Formula; Case; Theory; Remark; Result
a-HfO2 slab with 6.7 surface OH per nm²; "reaction [C6H4N3]* + HfCp(NMe2)3 → NMe2* + [C6H4N3]Hf(C5H5)(NMe2)2* (HfCp(NMe2)3 = (cyclopentadienyl)tris(dimethylamido)hafnium) at a full inhibitor layer of benzotriazole (bound by benzotriazole + OH* → C6H4N3* + H2O; 4.2 per nm²), 1.19 nm² cell, gas at 10 Pa"; transition-state theory on r2SCAN+rVV10; "not checked against measurements; a higher saddle may lie on the way; a product has no bond to the surface, and might desorb; from a constrained structure, not a true saddle; one patch of a glass that a learned potential made; with estimated vibrations"; "log10 of the net rate per site in s⁻¹, ignoring competing reactions (150 °C) -30.6; log10 of the net rate per site in s⁻¹, ignoring competing reactions (250 °C) -26.1; log10 of the net rate per site in s⁻¹, ignoring competing reactions (350 °C) -23.1"
bare W(110); "reaction C3H7O* → C3H6 + OH* at a full inhibitor layer of isopropanol (bound by iPrOH → C3H7O* + ½ H2; 4.0 per nm²), 1.48 nm² cell"; RPBE//r2SCAN+rVV10; r2SCAN+rVV10 missed its lab check on layers' densities and losses; "activation barrier 0.81 eV; largest barrier from a minimum on the path itself 1.24 eV; reaction energy (to the adsorbed products) 0.05 eV; reaction energy (to the separated products) -0.26 eV; desorption energy of the gaseous product -0.32 eV"
a-SiO2 slab with 4.1 surface OH per nm²; reaction O-H* + Ir(MeCp)(chd) → O-Ir(MeCp)(chd·H)* (Ir(MeCp)(chd) = (1,3-cyclohexadiene)(methylcyclopentadienyl)iridium), 1.45 nm² cell, gas at 10 Pa; transition-state theory on r2SCAN+rVV10; "this method missed its lab check on sticking probabilities; one patch of a glass that a learned potential made; the product can fall back, so it assumes a further step that takes 1 s; the saddle may be that of another motion; the slab has a lower form; with estimated vibrations"; "log10 of the net rate per site in s⁻¹, ignoring competing reactions (150 °C) -4.0; log10 of the net rate per site in s⁻¹, ignoring competing reactions (250 °C) -6.2; log10 of the net rate per site in s⁻¹, ignoring competing reactions (350 °C) -7.7; log10 of the net rate per site in s⁻¹, ignoring competing reactions (450 °C) -8.7"
bare Ru(0001); "reaction Ru(tmm)(CO)3 → C7H5O3Ru* + H* (by C-H scission; Ru(tmm)(CO)3 = tricarbonyl(trimethylenemethane)ruthenium) at a full inhibitor layer of diethyl disulfide (bound by Et2S2 → 2 C2H5S*; 2.5 per nm²), 1.57 nm² cell, gas at 10 Pa"; transition-state theory on r2SCAN+rVV10; "not checked against measurements; an unconfirmed saddle; the inhibitors move aside, over an unknown barrier; with estimated vibrations"; "log10 of the prefactor of the reaction from the adsorbed state in s⁻¹ (250 °C) 12.5; log10 of the rate constant of the reaction from the adsorbed state in s⁻¹ (250 °C) 3.3"
clean TiN (100) facet; "reaction Ru(EtCp)(NC4H4) → C11H12NRu* + H* (by C-H scission, with the H going to the surface's N; Ru(EtCp)(NC4H4) = (ethylcyclopentadienyl)(pyrrolyl)ruthenium), 1.16 nm² cell"; r2SCAN+rVV10; -; length of the new H-N bond in the product 1.03 Å
Cl(0.5 ML, fourfold hollow)/Cu(100) in a c(2×2) structure; reaction RuO4 → RuO3* + O*, 1.01 nm² cell, gas at 10 Pa; transition-state theory on optB88-vdW//r2SCAN+rVV10; "r2SCAN+rVV10 missed its lab check on sticking probabilities; a higher saddle may lie on the way; other bonds change too; the product can fall back, so it assumes a further step that takes 1 s; the saddle may be that of another motion; with estimated vibrations"; "log10 of the net rate per site in s⁻¹, ignoring competing reactions (150 °C) -11.5; log10 of the net rate per site in s⁻¹, ignoring competing reactions (250 °C) -11.7; log10 of the net rate per site in s⁻¹, ignoring competing reactions (350 °C) -11.8; log10 of the net rate per site in s⁻¹, ignoring competing reactions (450 °C) -11.9"